DFT results

Mn2Ru4GaGe (space group R-3m) by r²SCAN => mean Bader basin volume (Mn) 9.7 Å³, mean Bader basin volume (Ru) 15.9 Å³, mean Bader basin volume (Ga) 11.1 Å³, mean Bader basin volume (Ge) 12.3 Å³